Simulation summary

r2SCAN+rVV10 shifted to the HSE06 gap predicts that C17H15N3O3 (space group Cc, #9) has a refractive index at 589 nm at 9° to the c axis of 1.79, a n (E ∥ b, λ = 589 nm) of 1.83 and a refractive index n for 589 nm light polarised nearly normal to the b–c plane of 2.08.